DFT results

Calculations on Fe$_2$Pd$_5$Pt in I4/mmm, No. 139 with PBEsol yield an average volume per atom of 14.1 Å³ per atom. With HISS, we obtain for CdPb$_3$S$_2$Se$_2$ in Pmm2, No. 25 an average volume per atom of 26.2 Å³ per atom. With CHGNet 0.3.0 (machine-learned potential), we obtain for TiMoGe$_2$Si$_2$ in Amm2, No. 38 (uniaxial strain ε = +1% along [001]) an average volume per atom of 15.0 Å³ per atom. With PET-OMat-S (machine-learned potential), we obtain for PbSiO4 in P2/c an average volume per atom of 10.9 Å³ per atom. Calculations on Sn2Pb3S2Te3 in Cm with BEEF-vdW yield an average volume per atom of 32.6 Å³ per atom. With SevenNet-0 (machine-learned potential), we obtain for Zr$_3$Pb in Cmcm, No. 63 (remark: doubtful) an average volume per atom of 23.1 Å³ per atom. Calculations on V2Ni4AlGa5 in I4/mmm with PET-OMat-S (machine-learned potential) yield an average volume per atom of 12.9 Å³ per atom. With PET-MAD-S 1.6 (machine-learned potential), we obtain for Y$_2$Au$_2$Ga in Cmmm, No. 65 an average volume per atom of 22.1 Å³ per atom.